DFT results

PBEsol gives MgP4O8 (space group P-1, No. 2) (remark: doubtful: two programs disagree under PBEsol) a me* of 4.18 m_e.
PET-OMAD-S (machine-learned potential) predicts that PbGe8C (space group R3m) has a bulk modulus B of 63 GPa.
GLLB-SC gives Si2N2O (space group Cmc21) (-0.5% uniaxial strain along [001]) a computed E_gap of 8.19 eV.
r2SCAN+D3(BJ) predicts that NaScBi2O6 (space group R3, No. 146) (-3% biaxial strain in the (0001) plane) has a computed min. direct gap of 1.383 eV.
PBEsol predicts that MAX-phase niobium germanium carbide has a volume per atom of 14.1 Å3/atom.
r²SCAN predicts that CaMg2Au3 (space group P4/mmm, No. 123) has a mean density of states in a window of roughly ±0.2 eV centred on EF of 0.342 states/eV per atom.
r²SCAN predicts that In3AlN3Sb (space group Pmm2) (remark: without LO-TO splitting) has an ω_max(Γ) of 563 cm-1.
HSE06 predicts that YNi3Cu2 (space group P6/mmm, No. 191) (+0.75% biaxial strain in the (0001) plane) (remark: without LO-TO splitting) has an ω_max(Γ) of 301 cm-1.
rev-vdW-DF2 predicts that Zr2GaC (space group P63/mmc, No. 194) has a mean density of states in a window of roughly ±0.2 eV centred on EF of 0.372 states/eV per atom.
PBEsol gives Ca2ZrMnO6 (space group Fm-3m, No. 225) (remark: not the ground state) a volume per atom of 11.8 Å3/atom.
PET-MAD-S 1.6 (machine-learned potential) gives ZnGa2SnAs4 (space group I-42m, No. 121) a bulk modulus B of 60 GPa.
PBEsol predicts that ordered Cs1.5K0.5AuAs0.5P0.5 (space group Pm, No. 6) has a volume per atom of 32.9 Å3/atom.
MACE-MPA-0 (machine-learned potential) gives Cs3TaS2Se2 (space group Fmm2, No. 42) (+2% biaxial strain in the (001) plane) a frequency of the lowest Γ-point optical mode (negative values denote imaginary frequencies) of 27.99 cm-1.
MACE-MPA-0 (machine-learned potential) gives Pt2CuAl5 (space group Pm, No. 6) (remark: doubtful: it relaxed to a cell whose proportions differ from the given one's by over 8%) a frequency of the lowest Γ-point optical mode (negative values denote imaginary frequencies) of 58.54 cm-1.
HSE06 predicts that KLa2NbO6 (space group C2/m, No. 12) (+3% biaxial strain in the (010) plane) has a volume per atom of 16.5 Å3/atom.
HSE06 predicts that SrMgS2O8 (space group P-3m1, No. 164) has a volume per atom of 13.2 Å3/atom.
AM05 predicts that ScTiCu4SiAl (space group P4/mmm, No. 123) has a computed E_gap of 0.00 eV.
PBEsol gives Na2Ni2PdSe4 (space group C2/m, No. 12) a bulk modulus B of 30 GPa.
PET-OMAD-S+D3(BJ) (machine-learned potential) predicts that MgHg6Se5Te2 (space group R3m, No. 160) (-2.4% biaxial strain in the (0001) plane) has a strain energy Es of 7.671 meV per atom and an average in-plane stress (σxx + σyy)/2 (tensile > 0) of -1.768 GPa.
r2SCAN+D3(BJ) predicts that Zr2TiS3H3I3 (space group Cm, No. 8) has a formation enthalpy of -1.20 eV/atom.
r²SCAN gives Rb2Li2ThO4 (space group C2/m) (+2.25% biaxial strain in the (010) plane) a lattice constant a of 13.07 Å, a unit-cell parameter b of 3.603 Å, a lattice parameter c of 6.888 Å, a density of 5.291 g/cm^3, an average distance from each atom to its closest neighbor of 2.259 Å and a minimum first-shell distance around O of 1.978 Å.
Stillinger-Weber (force field) predicts that ordered Cd0.6Zn0.4Se0.4Te0.6 (space group R3m, No. 160) has a Voigt–Reuss–Hill shear modulus of 23.06 GPa, a modulus of elasticity (Hill average) of 60.04 GPa, a c11 of 81.55 GPa, a c12 of 35.13 GPa, a c13 of 33.01 GPa and a c33 of 89.37 GPa.
PET-MAD-S 1.6 (machine-learned potential) predicts that Nb2W3Mo4 (space group P-3m1, No. 164) (+1% biaxial strain in the (0001) plane) has a frequency of the lowest Γ-point optical mode (negative values denote imaginary frequencies) of 99.97 cm-1.
r²SCAN predicts that CaAg4P2 (space group Cmmm, No. 65) (at 2.5 GPa) has a longest Ag–X distance (X = first-shell neighbor) of 2.907 Å and a volumetric strain of -2.679 %.
PET-OMAD-S (machine-learned potential) predicts that SrCaAuSb (space group F-43m, No. 216) has a formation enthalpy of -0.90 eV/atom.
PBEsol gives ordered In0.6Al0.4Sb (space group Imm2, No. 44) a formation enthalpy of -0.09 eV/atom.
MACE-MPA-0 (machine-learned potential) gives LiHfPtTl (space group F-43m, No. 216) a formation enthalpy of -0.53 eV/atom.
HISS gives Mg2SnPbPAs3 (space group P1, No. 1) a frequency of the lowest Γ-point optical mode (negative values denote imaginary frequencies) of 65.63 cm-1.
r²SCAN predicts that tin carbide (space group P3m1, No. 156) (+1.6% biaxial strain in the (0001) plane) (remark: doubtful) has a mean electronic dielectric constant ε∞ of 9.782 and a n∞ (orientational average) of 3.128.
PET-MAD-S 1.6+D3(BJ) (machine-learned potential) gives CaYAgSSe2 (space group Cmcm, No. 63) a Voigt–Reuss–Hill shear modulus of 23.85 GPa, a modulus of elasticity (Hill average) of 62.51 GPa, a VRH Poisson's ratio of 0.310, a longitudinal sound velocity vl (polycrystalline) of 4.104 km/s, a transverse elastic wave velocity in the polycrystal of 2.153 km/s and a Debye characteristic temperature from elastic data of 252.2 K.
PET-OMAD-S (machine-learned potential) gives Pd3Zn (space group I4/mmm, No. 139) a frequency of the lowest Γ-point optical mode (negative values denote imaginary frequencies) of 127.7 cm-1.
PET-MAD-S 1.6 (machine-learned potential) gives ordered VW0.5Mo0.5 (space group Fm-3m, No. 225) (at 3 GPa) (remark: without LO-TO splitting) an ω_max(Γ) of 269 cm-1.